crystal	space group	case	method	remark	²⁹Si Fermi contact term [MHz]	anisotropic ²⁹Si hyperfine constant b (A∥ = a + 2b) [MHz]
4H-SiC	-	pair made of a Mg substitutional on Si and a Ti substitutional on Si, 4H polytype, charge 0, spin 1, on the quasi-cubic site of Si and the quasi-cubic site of Si, about C1 symmetry, nucleus: Si with 4 C at 1.84 to 1.88 Å, 3.78 Å from the atom with the most spin	DD-PBE0 on HSE06 geometries	the ground state is unsure; the isotropic part lacks core polarization	12.4	0.24
diamond cubic Si	Fd-3m	Ga on Si's site next to interstitial Ni, charge 0, spin 1/2, about Cs symmetry, nucleus: Si with 4 Si at 2.34 to 2.36 Å, 4.51 Å from the atom with the most spin, mean of 2 alike	PBEsol on HSE06 geometries	the isotropic part lacks core polarization	-9.99	-2.92
beta-Si₃N₄	-	Re substitutional on Si, charge +1, spin 1, about Cs symmetry, nucleus: Si with 4 N at 1.73 to 1.76 Å, 3.25 Å from the atom with the most spin, mean of 2 alike	PBEsol on HSE06 geometries	the isotropic part lacks core polarization	-18.5	-1.39
α-quartz SiO₂	-	Te substitutional on O, charge +1, spin 1/2, about C1 symmetry, nucleus: Si with 3 O at 1.59 to 1.60 Å and 1 Te at 2.47 Å, 2.47 Å from the atom with the most spin, mean of 2 alike	DD-PBE0 on HSE06 geometries	the isotropic part lacks core polarization	27.8	1.32
zircon-type HfSiO₄	-	pair made of a Si antisite on the Hf site and a Ti substitutional on Hf, charge -1, spin 1/2, about Cs symmetry, nucleus: Si with 5 O at 1.69 to 1.94 Å and 1 Si at 2.55 Å, part of the defect, 3.31 Å from the atom with the most spin	r2SCAN on HSE06 geometries	the isotropic part lacks core polarization	-4.01	-0.82